Simulation summary

Al1 C1 Ti2 (P63/mmc, no. 194), In_i defect
functional: RPBE on r2SCAN geometries
remark: not checked against measurements; it pushes an atom of Al off its site
E_sol(In) vs. bulk In: 1.03 eV

B2 Zr1 (P6/mmm, no. 191), K_Zr defect
functional: DFT (r2SCAN)
remark: not checked against measurements; may not be converged with the cell's size
dissolution energy of K with elemental bulk K and Zr as reference states: 7.23 eV